{"compound": "FeAl₂ intermetallic", "space_group": "Fd-3m", "method": "r2SCAN", "bulk modulus B [GPa]": 115}
{"compound": "CuCo₃O₅ (copper cobalt oxide)", "space_group": "P3m1", "method": "r²SCAN+U", "bulk modulus B [GPa]": 87}
{"compound": "Y₈CoPd₇Sb₈ (yttrium cobalt palladium antimonide)", "space_group": "F-43m", "method": "r²SCAN+rVV10", "bulk modulus B [GPa]": 101}
{"compound": "Ca₃SiO₅ (C3S)", "space_group": "P6₃mc", "method": "r2SCAN", "bulk modulus B [GPa]": 105}
{"compound": "Cr₂Se₂S", "space_group": "P2₁/m", "method": "r²SCAN+rVV10", "bulk modulus B [GPa]": 61}
{"compound": "Li3BP2O8", "space_group": "C2/c", "method": "r2SCAN", "bulk modulus B [GPa]": 66}
{"compound": "KIn4As3", "space_group": "P-3m1", "method": "r²SCAN+rVV10", "bulk modulus B [GPa]": 39}
{"compound": "CuFeGaGeO₆", "space_group": "Cm", "method": "r²SCAN+U+rVV10", "bulk modulus B [GPa]": 155}
{"compound": "BeB₂O₄", "space_group": "Cc", "method": "r2SCAN", "bulk modulus B [GPa]": 250}
{"compound": "Pd₅Ge (palladium germanide)", "space_group": "C2/m", "method": "r2SCAN", "bulk modulus B [GPa]": 170}
{"compound": "Ba₃Zr₂O₆ (barium zirconium oxide)", "space_group": "I4/mmm", "method": "r2SCAN", "bulk modulus B [GPa]": 99}
{"compound": "spinel Li₂NiMn₃O₈", "method": "r²SCAN+U", "bulk modulus B [GPa]": 138}